{"compound": "Mg2Ir2Sn", "space_group": "Immm", "method": "r2SCAN", "interband contribution to ε_2 at 3 eV": 8.3, "interband contribution to ε_2 at 5 eV": 12}
{"compound": "monoclinic Y2Ru2Zn3", "space_group": "C2/m, no. 12", "method": "r2SCAN", "interband contribution to ε_2 at 3 eV": 14, "interband contribution to ε_2 at 5 eV": 7.4}
{"compound": "monoclinic CoTaTe2", "space_group": "P21/c, no. 14", "method": "r2SCAN+rVV10", "interband contribution to ε_2 at 0.5 eV": 25, "interband contribution to ε_2 at 0.75 eV": 23, "interband contribution to ε_2 at 1 eV": 18, "interband contribution to ε_2 at 1.25 eV": 15, "interband contribution to ε_2 at 1.5 eV": 16, "interband contribution to ε_2 at 2 eV": 14}
{"compound": "PuAl3", "space_group": "Pm-3m", "method": "r2SCAN", "interband contribution to ε_2 at 0.5 eV": 54, "interband contribution to ε_2 at 0.75 eV": 44, "interband contribution to ε_2 at 1 eV": 35, "interband contribution to ε_2 at 1.25 eV": 37, "interband contribution to ε_2 at 1.5 eV": 33, "interband contribution to ε_2 at 2 eV": 22}
{"compound": "tetragonal Ti2CrAg", "space_group": "P4/mmm, no. 123", "method": "r2SCAN", "interband contribution to ε_2 at 0.5 eV": 41, "interband contribution to ε_2 at 0.75 eV": 37, "interband contribution to ε_2 at 1 eV": 29, "interband contribution to ε_2 at 1.25 eV": 32, "interband contribution to ε_2 at 1.5 eV": 29, "interband contribution to ε_2 at 2 eV": 23}
{"compound": "tetragonal MgCo4B4", "space_group": "P42/nmc, no. 137", "method": "r2SCAN", "interband contribution to ε_2 at 0.5 eV": 49, "interband contribution to ε_2 at 0.75 eV": 32, "interband contribution to ε_2 at 1 eV": 27, "interband contribution to ε_2 at 1.25 eV": 29, "interband contribution to ε_2 at 1.5 eV": 31, "interband contribution to ε_2 at 2 eV": 24}
{"compound": "YZr4Ru5", "space_group": "P4/mmm", "method": "r2SCAN", "interband contribution to ε_2 at 3 eV": 20, "interband contribution to ε_2 at 5 eV": 12}
{"compound": "WBe12", "space_group": "I4/mmm", "method": "r2SCAN", "interband contribution to ε_2 at 0.5 eV": 49, "interband contribution to ε_2 at 0.75 eV": 55, "interband contribution to ε_2 at 1 eV": 38, "interband contribution to ε_2 at 1.25 eV": 32, "interband contribution to ε_2 at 1.5 eV": 30, "interband contribution to ε_2 at 2 eV": 14}
{"compound": "orthorhombic Ti3CrIr2", "space_group": "Cmmm, no. 65", "method": "r2SCAN", "interband contribution to ε_2 at 0.5 eV": 41, "interband contribution to ε_2 at 0.75 eV": 31, "interband contribution to ε_2 at 1 eV": 30, "interband contribution to ε_2 at 1.25 eV": 35, "interband contribution to ε_2 at 1.5 eV": 42, "interband contribution to ε_2 at 2 eV": 40}
{"compound": "orthorhombic Ca4PdAl3", "space_group": "Pmm2, no. 25", "method": "r2SCAN", "interband contribution to ε_2 at 3 eV": 4.3, "interband contribution to ε_2 at 5 eV": 4.4}
{"compound": "cubic Zr12Co6In", "space_group": "Im-3, no. 204", "method": "r2SCAN", "interband contribution to ε_2 at 0.5 eV": 67, "interband contribution to ε_2 at 0.75 eV": 52, "interband contribution to ε_2 at 1 eV": 47, "interband contribution to ε_2 at 1.25 eV": 41, "interband contribution to ε_2 at 1.5 eV": 30, "interband contribution to ε_2 at 2 eV": 23}
{"compound": "tetragonal Rh2WIn", "space_group": "P4/mmm, no. 123", "method": "r2SCAN", "interband contribution to ε_2 at 0.5 eV": 28, "interband contribution to ε_2 at 0.75 eV": 32, "interband contribution to ε_2 at 1 eV": 30, "interband contribution to ε_2 at 1.25 eV": 33, "interband contribution to ε_2 at 1.5 eV": 37, "interband contribution to ε_2 at 2 eV": 25}